IrMnBi2O8 (space group Cmmm, No. 65)
functional: r2SCAN+U
calculated energy gap including spin-orbit interaction: 0.00 eV